Task: estimate the DFT-PBEsol result for MgSe$_2$Zn [No. 160] (+1.6% biaxial strain parallel to (10$\bar{1}$0)).
Answer: calculated lowest direct band-gap energy E$_{dir}$ 1.428 eV

Task: estimate the optB88-vdW result for RuNiSi [P4/nmm].
Answer: net magnetic moment μ 0.23 μB/atom

Task: estimate the DFT-r2SCAN result for Br$_6$CsMo [No. 166].
Answer: ΔH$_f$ -1.12 eV atom⁻¹

Task: estimate the OFR2 result for AuInSb$_4$Sn$_4$ [No. 3] (remark: doubtful: it includes the strain energy of another functional's geometry).
Answer: ΔH$_f$ 0.09 eV atom⁻¹

Q: What does PBEsol+DMFT give for SnV [No. 191] (-2% biaxial strain parallel to (10$\bar{1}$0))?
A: The calculated electronic band gap is 0.00 eV.

Q: What does DFT (LDA) give for NaMnAsO4 [I-4]?
A: The highest spin magnetic moment among all atomic sites is 4.192 μ_B.

Task: estimate the DFT-r2SCAN result for Cu3PSe4 [I-42m].
Answer: lowest q = 0 optical phonon frequency ν$_{opt}$ (minus sign if imaginary) 56.69 1/cm

Task: estimate the DFT-HSE06 result for Hf4CO [I41md].
Answer: mean atomic volume 15.8 Å3/atom